Computed values

formula & space group & case & theory & remark & result \\
\hline
reaction Rh(Cp)* + O* → Rh(cyclo[CCHCHCHCH])* + OH* on Rh(111) & - & - & RPBE//rev-vdW-DF2 & - & activation barrier from the separately adsorbed reactants 1.87 eV \\
CF adsorbate on Ir(211) & - & - & rev-vdW-DF2 & - & net Bader charge on the adsorbate -0.38 e; work function change on adsorption (one adsorbate per 1.09 nm²) 0.11 eV; highest harmonic wavenumber of the adsorbate 1114 cm-1 \\
4H-SiC & P63mc & interstitial Mo, in its lowest form at each charge & HSE06 & not checked against measurements & relaxation volume (charge +1, Fermi level at the valence band top) 14.3 Å³; relaxation volume (charge +1, Fermi level at the conduction band bottom) 14.7 Å³; slope of the formation energy with tensile biaxial strain in the (001) plane (charge +1, Fermi level at the valence band top) -497 meV/%; slope of the formation energy with tensile strain under uniaxial stress along [100] (charge +1, Fermi level at the valence band top) -197 meV/% \\
rutile TiO2 & - & (001) film strained 50% of the way to the lattice of RuO2, space group P42/mnm & PBEsol & not checked against measurements & lowest zone-center optical phonon (24-atom cell, no LO-TO splitting) 40 cm-1; highest zone-center optical phonon (24-atom cell, no LO-TO splitting) 819 cm-1 \\
gaseous Htriaz⁺ & - & doublet, rearranged, cation of: 1,3-diisopropyltriazene & ωB97X-D3(BJ) & the ion is at best metastable & zero-point energy 5.892 eV \\
O vacancy in amorphous In–Ga–Zn–O with a cation ratio In:Ga:Zn of 2:3:1 & - & sample average & HISS + transition-state theory with r2SCAN prefactors & a learned potential made the glass; not checked against measurements & activation energy of the defect's diffusivity (charge +2, 100 to 400 °C) 1.63 eV \\
a-HfO$_{2}$ (6.7 OH/nm²) & - & reaction O-H* + HfCl4 → O-HfCl3* + HCl at a full inhibitor layer of benzenethiol (bound by PhSH + OH* → C6H5S* + H2O; 4.2 per nm²), 10 Pa gas pressure, 1.19 nm² cell & transition-state theory on optB88-vdW//r2SCAN+rVV10 & not checked against measurements; from a constrained structure, not a true saddle; one patch of a glass that a learned potential made; other bonds change too; with estimated vibrations & log10 of the rate constant of the reaction from the adsorbed state in s⁻¹ (250 °C) -3.8 \\
aqueous conversion of [Ni(C2H3O2)(H2O)5]⁺ (octahedral, triplet, ligand bound by 1 carboxyl O) to [Ni(C2H3O2)(H2O)4]⁺ (octahedral, triplet, ligand bound by 2 carboxyl O) & - & balanced by liquid water; ligand, in any protonation state: acetate & LC-ωPBE-D3(BJ)/SMD//B3LYP-D4 with no outer waters & not checked against measurements & standard Gibbs energy change at 25 °C 1.3 kJ/mol \\
process SiOBr(g) + e⁻ → SiO(g) + Br⁺(g) + 2e⁻ & - & - & B2GP-PLYP-D3(BJ)//ωB97X-D3(BJ) & not checked against measurements & thermochemical threshold energy at 0 K 12.88 eV \\
Si(100)-(2×1), with one H on each dimer atom & - & H2 adsorbed, 1.18 nm² cell & transition-state theory on HSE06-D3(BJ)//r2SCAN+rVV10 & not checked against measurements & log10 of the rate constant of molecular desorption in s⁻¹ (150 °C) 12.5; log10 of the rate constant of molecular desorption in s⁻¹ (250 °C) 12.5; log10 of the rate constant of molecular desorption in s⁻¹ (350 °C) 12.4; log10 of the rate constant of molecular desorption in s⁻¹ (450 °C) 12.4 \\
wurtzite GaN containing 33.3 at.% yttrium relative to total cations & - & (0001) film, -1% biaxial strain, one Ga$_{32}$Y$_{16}$N$_{48}$ SQS & LDA & not checked against measurements & longitudinal sound speed along c at open circuit 6.53 km/s \\
Ca and V co-doped wurtzite AlN (8.33% and 4.17% of cation sites, respectively) & - & zero pressure, one Al$_{42}$Ca$_{4}$V$_{2}$N$_{48}$ SQS & r2SCAN+rVV10 & this method missed its lab check & optical permittivity perpendicular to c 4.63; optical permittivity along c 4.85 \\
isolated neutral Sr–Xe diatomic system & - & lowest state found, referenced to the free atoms & scalar-relativistic MP2 & not checked against measurements & interaction energy (4 Å apart) 0.051 eV; interaction energy (4.4 Å apart) 0.000 eV \\
amorphous 2:1:2 indium-gallium-zinc oxide & - & O atom (bonded to 3 Zn at 1.90 to 1.95 Å), defect-free, melt-quenched sample 3 & r²SCAN & such values missed their lab check; a learned potential made the glass; the sign means little, as η is near 1 & quadrupole coupling C_Q of ¹⁷O 3.65 MHz; field-gradient asymmetry η 0.98 \\
(0001) surface of β-Si$_{3}$N$_{4}$ with 6.0 NH$_{2}$ nm⁻² and 6.0 NH nm⁻² & - & etch step (*N)2SiF2 + H2(g) → (*N)SiHF2 + *NH (H2 breaking the Si-N back bond; once the site has reacted with 1 HF; the site also has a dative bond to *NH2), cell area 1.50 nm² & rev-vdW-DF2//r2SCAN+rVV10 & not checked against measurements; other bonds change too & reaction energy (from the separated reactants to the product) 0.04 eV; reaction energy (from the separated reactants to the product, at the best site found) 0.01 eV \\
isolated neutral Li–Na diatomic system & - & best candidate found for the electronic ground state & scalar-relativistic r2SCAN & - & energy of the next electron configuration found above the lowest (1.8 Å apart) 0.92 eV \\
wurtzite GaN(0001) capacitor with shorted CoAl(110) electrodes & - & monodomain ferroelectric 8 cation layers thick, CsCl-type CoAl constrained to its in-plane lattice, abrupt interfaces & r2SCAN+rVV10 & not checked against measurements & out-of-plane polarization in the film's middle as a share of the bulk's 101 % \\
elementary step Al(Me-amd)(CH$_{3}$)* → Al(CH$_{3}$)* + Me-amd* on the Al/Co-terminated CoAl (110) facet & - & Me-amd: N,N'-dimethylacetamidinate & harmonic transition-state theory on optB88-vdW//rev-vdW-DF2 & the same calculation in rev-vdW-DF2 missed its lab check on barriers & log10 of the forward rate constant in s⁻¹ (200 °C) 9.2; log10 of the forward rate constant in s⁻¹ (300 °C) 9.5; log10 of the forward rate constant in s⁻¹ (400 °C) 9.8; log10 of the backward rate constant in s⁻¹ (300 °C, per site at unit coverages) 8.7 \\
ZnO(0001) (wurtzite, hydroxylated, 5.6 bridging OH/nm²) & - & O atom (in C2H6GaO; bonded to H and Ga, and to Zn of the surface) of the adsorbed product of the step O-GaEt2* + H2O → O-GaEt(OH)* + C2H6 (earlier: GaEt3 binds at O-H and loses Et as C2H6), θ = 0.92 nm⁻² & HSE06 ΔSCF on r2SCAN+rVV10 geometries & its lab check passed, but had no case like this; the slab has an unscreened polarization field; the slab's own field lowers the top's lines by roughly 0.2 eV against the substrate's; the product may have lower forms & core-level O 1s binding energy (from the vacuum level of the adsorbate-free surface, calibrated to one measured line) 534.94 eV; core-level O 1s binding-energy shift (relative to the substrate's own line) 1.83 eV \\
gaseous GaMe2(O2CH) & - & name: (formato)dimethylgallium & ωB97M-V//ωB97X-D3(BJ) & - & Ga 4p share of the extra electron's orbital in the rearranged anion 46 %; Ga 4s share of the extra electron's orbital in the rearranged anion 21 %; C 2p share of the extra electron's orbital in the rearranged anion 10 %; H 1s share of the extra electron's orbital in the rearranged anion 6 %; share of the extra electron's orbital in the rearranged anion that lies outside the free atoms' occupied shells 9 %; root-mean-square radius of the extra electron's orbital in the rearranged anion 2.1 Å \\
Al-substituted polar orthorhombic HfO$_{2}$ with Al on 6.25% of cation sites and 1.56% of the O sites vacant to compensate it & - & no applied stress, random alloy modelled by one Hf$_{30}$Al$_{2}$O$_{63}$ SQS, single-domain, axis convention: 1 the longest axis, 3 parallel to P on the fluorite-referenced branch & PBEsol & not checked against measurements & elastic constant C11 326 GPa; elastic constant C22 380 GPa; elastic constant C33 388 GPa; elastic constant C23 128 GPa; elastic constant C13 98 GPa; elastic constant C12 127 GPa \\
amorphous In-Ga-Zn oxide (In:Ga:Zn = 5:1:6) & - & Zn atom (bonded to 4 O; to 5 O without the defect; 3.97 Å from the defect) at an O vacancy holding one H (charge +1; as H on metal; the missing O was bonded to 1 In, 1 Ga and 2 Zn; nearest metals Zn at 1.9 Å, In at 2.0 Å, Ga at 2.9 Å, Zn at 3.5 Å and Zn at 3.6 Å) & r²SCAN & such values missed their lab check; a learned potential made the glass; includes a lasting rearrangement of the glass & quadrupole coupling C_Q of ⁶⁷Zn 26.0 MHz; field-gradient asymmetry η 0.80 \\
bixbyite In$_{2}$O$_{3}$ & Ia$\bar{3}$, #206 & Cu interstitial, charge state +1, free-carrier scattering neglected, defect concentration 1 × 10²⁰ cm⁻³, T = 300 K, RTA & HSE06 (partly with r2SCAN force constants) + T-matrix and Boltzmann transport & the same calculation in r2SCAN missed its lab check on dopants that give free carriers; the defect's scattering is probably a little low & phonon frequency (below which 50% of the heat is carried) 1.3 THz; phonon mean free path (below which 50% of the heat is carried) 84 nm \\
cubic ZrN & Fm$\bar{3}$m, #225 & vacancy-mediated migration of Ag, replacing zirconium, with a zirconium-site vacancy as its partner & PBEsol on r2SCAN geometries & not checked against measurements; activation energies built on it missed their lab check & migration barrier (in all three dimensions) 3.39 eV; top of the highest hop in which the guest moves (above the lowest guest-vacancy pair) 0.43 eV \\
[In(NH$_{2}$OH)$_{3}$(H$_{2}$O)$_{3}$]3+ in water & - & octahedral, singlet, ligand bound by 3 O on N, protonated at amine N ×3; ligand, in any protonation state: hydroxylamine & B3LYP-D4/C-PCM with no outer waters & - & highest harmonic wavenumber 3795 cm-1 \\
aqueous equilibrium [NbO(O2)2(H2O)2]⁻ + H2O2 ⇌ [Nb(O2)3(H2O)]⁻ + 2 H2O & - & ligand, in any protonation state: peroxide & r2SCAN-D4/SMD//B3LYP-D4 with no outer waters & not checked against measurements, and ωB97M-V/SMD's mean absolute error on binding constants is 8.1 log units & log10 of the equilibrium constant at 25 °C 6.0 \\
clean (110)-oriented NiAl surface & - & surface Al atom (bonded to 6 Ni and 2 Al, and to O of the adsorbate; 0.2 Å above the adsorbate-free surface's top heavy atom) beside intact adsorbed EtCOOH, θ = 1.08 nm⁻² & RPBE ΔSCF on r2SCAN+rVV10 geometries & its lab check passed, but had no case like this & core-level Al 2p3/2 binding-energy shift (relative to the substrate's own line) 0.49 eV \\
reaction AlF$_{3}$(CO)(g) → AlF$_{2}$(CO)(g) + F(g) & - & - & ωB97M-V//ωB97X-D3(BJ) & not checked against measurements & bond dissociation energy at 0 K 6.89 eV \\
zincblende GaAs & F$\bar{4}$3m, #216 & Er incorporated on the Ga sublattice, 1 × 10²⁰ neutral defects per cubic centimeter & r2SCAN + T-matrix and Boltzmann transport & this method missed its lab check & mean phonon-defect scattering rate from the force-constant change alone (0.5 THz) 0.12 ns⁻¹; mean phonon-defect scattering rate from the force-constant change alone (1 THz) 3.1 ns⁻¹; mean phonon-defect scattering rate from the force-constant change alone (1.5 THz) 71 ns⁻¹; mean phonon-defect scattering rate from the force-constant change alone (2 THz) 110 ns⁻¹; mean phonon-defect scattering rate from the force-constant change alone (3 THz) 43 ns⁻¹; mean phonon-defect scattering rate from the force-constant change alone (4 THz) 3.7 ns⁻¹ \\
In-Zn-O in the amorphous phase (In:Zn at. ratio 5:1) & - & In atom (bonded to 6 O; 3.99 Å from the defect) at an O vacancy holding one H (charge +1; as H on metal; the missing O was bonded to 3 In and 1 Zn; nearest metals In at 2.0 Å, Zn at 2.5 Å, In at 2.6 Å, In at 2.8 Å and In at 3.0 Å) & LAK on r2SCAN geometries & such values missed their lab check, which had only other elements; a learned potential made the glass & quadrupole coupling C_Q of ¹¹⁵In -192 MHz \\
reaction SiF$_{2}$Cl$_{2}$(g) + e⁻ → SiF$_{2}$Cl⁺(g) + Cl(g) + 2e⁻ & - & - & PBE0-D3(BJ)//ωB97X-D3(BJ) & not checked against measurements & thermochemical threshold energy at 0 K 13.47 eV \\
In2O3 (Ia-3) with Cl on 4.17% of the O sites (1.9×10²¹ cm⁻³) & - & periodic array of neutral dopants, at the undoped r2SCAN lattice, no spin-orbit coupling & HSE06 on r2SCAN geometries & not checked against measurements & Fermi level above the conduction band edge (undoped host with as many electrons in jellium) 1.774 eV \\